Computed values

DFT (PBEsol) gives polar orthorhombic (Pca21) HfO$_2$ ((111) film at -2% biaxial strain, uniform polarization reversal with the polar and spacer layers swapping roles) (remark: not checked against measurements) a ferroelectric switching energy barrier of 64.1 meV per formula unit and a P$_s$ along c (ΔP/2) of 58.3 μC/cm².
DD-PBE0 on HSE06 geometries gives the P$_{Si}$–H$_{i}$ center in α-quartz SiO$_2$ in P3$_2$21 (charge +1, spin 1/2, about C1 symmetry, nucleus: O with 2 Si at 1.61 to 1.63 Å, 2.85 Å from the atom with the most spin) (remark: this charge is never the stable one) a ¹⁷O isotropic hyperfine coupling constant of -5.25 MHz, a ¹⁷O anisotropic hfi parameter (A∥ − a)/2 of -1.98 MHz, an oxygen-17 quadrupole coupling constant (QCC) of -5.26 MHz and a spin-up minus spin-down electron count in the atom's Voronoi cell of 0.017 electrons.
scalar-relativistic r2SCAN predicts that an isolated pair of neutral Ne and Lu atoms (lowest electronic state found, spin-unrestricted) (remark: spin-contaminated, so the true ground state's may differ) has a net unpaired electron count at an internuclear distance of 0.7 Å of 1 and a net unpaired electron count at an internuclear distance of 0.8 Å of 1.
ωB97M-V//ωB97X-D3(BJ) gives gaseous Ni(SiH2Cl)Cl (remark: a species has a lower, rearranged form) a ΔE$_{ST}$ (triplet minus singlet) of 24.0 kJ mol⁻¹.
r2SCAN+rVV10 predicts that tetragonal (P42/nmc) HfO2 with uncompensated vacancies on 1.56% of the O sites (clamped to the polar phase's (111) plane at 0% biaxial strain, in its own lowest orientation, Hf32O63 cell) has an ECN(Hf) of 6.5, a mean bond length of hafnium atoms of 2.138 Å, an ECN(O) of 3.3 and a mean bond length of oxygen atoms of 2.137 Å.
LAK + Landauer transport predicts that Cu occupying the Al sublattice at the Σ9 (221)[1$\bar{1}$0] symmetric tilt boundary of CsCl-structured NiAl (4.06 solute atoms per nm²) (remark: the same calculation in r2SCAN missed its lab check on pure metals' clean boundaries; a lower structure may exist; may not be converged) has an excess specific resistance relative to the clean boundary of -0.010 fΩ m², a RA product of 1.17 fΩ m², a mean electron reflection probability of 55.2 % and a G/A (Landauer) of 0.4732 ×10¹⁵ S/m².
ωB97M-V/C-PCM//B3LYP-D4 predicts that the wet-etch reaction in which aqueous F⁻ breaks the Ge-H bond of a GeH(SiH$_3$)(OH)-H cluster modeling SiGe (3 further explicit waters, etchant at 1 mol/L, associative path) (remark: this method missed its lab check; rough, as its top isn't a saddle; ωB97M-V's barriers for Ge and SiGe are far above those from measured etch rates) has a maximum Gibbs energy rise from the reactants or any minimum to a later transition state at 25 °C of 143.2 kJ mol⁻¹ and a log10(k$_{Eyring}$/s⁻¹) per bond at 25 °C with 1 mol/L etchant of -12.3.
HSE06 on r2SCAN geometries gives an O atom (bonded to 1 In and 3 Zn; 3.88 Å from the defect) at an O vacancy (charge +2; the missing O was bonded to 1 In, 1 Ga and 1 Zn; nearest metals In at 2.2 Å, Ga at 2.4 Å, Zn at 2.7 Å, Zn at 2.8 Å and In at 3.2 Å) in amorphous InGaZnO$_4$ (a-InGaZnO$_4$) (remark: such values missed their lab check; a learned potential made the glass) a C_Q(¹⁷O) of -1.35 MHz.
rev-vdW-DF2 predicts that loss of one H atom from adsorbed AlH(CH$_3$) to the surface, forming Al(CH$_3$)* and H*, on Al-terminated CuAl$_2$(001) (θ phase) (remark: the surface itself rearranges) has an Al-H bond length in the transition state (breaking bond) of 3.47 Å, a magnitude of the imaginary vibrational wavenumber at the saddle point, slab kept rigid of 61 cm⁻¹, a Bader charge on the adsorbate in the transition state (net) of -0.31 e and a ZPVE correction to the forward barrier height of -0.06 eV.
DFT (PBEsol) gives AlN in the wurtzite structure with 2.08% of its cations and 2.08% of its nitrogen atoms removed to form compensating vacancies (stress-free, Al47N47 cell) a static dielectric constant perpendicular to c at fixed strain of 8.40 and a clamped static relative permittivity along the c axis of 10.66.
r2SCAN meta-GGA predicts that an O atom (bonded to 4 Ga; 3.11 Å from the defect) at an O vacancy holding two H (charge +2; as one H on metal and a hydroxyl; the missing O was bonded to 3 Ga; nearest metals Ga at 1.8 Å, Ga at 2.4 Å, Ga at 2.8 Å, Ga at 2.9 Å and Ga at 3.1 Å) in amorphous mixed oxide of indium, gallium and zinc in the atomic proportions 1:4:1 (remark: such values missed their lab check; a learned potential made the glass) has a C_Q(¹⁷O) of -2.37 MHz and an asymmetry η$_Q$ of the quadrupole coupling tensor of 0.57.
r2SCAN on r2SCAN+rVV10 geometries predicts that an N atom (in C3H12HfN3; bonded to 2 C and Hf) of the adsorbed product of the step N-Hf(NH2)(NEtMe)2* + NH3 → N-Hf(NH2)2(NEtMe)* + HNEtMe (earlier: Hf(NEtMe)4 binds at N-H and loses NEtMe as HNEtMe, then NH3 replaces the grafted group's NEtMe with NH2, releasing HNEtMe) on β-Si$_3$N$_4$(0001) surface with 6.0 NH$_2$ and 6.0 NH groups per nm² (coverage 0.67 per nm²) (remark: the product may have lower forms) has a Bader charge on N in the ground state of -1.30 e, a net Bader charge of the core-ionized nitrogen atom, core-hole charge included of -1.20 e and a core-hole-induced increase in the adsorbate's Bader electron count (overestimates CT) of 0.16.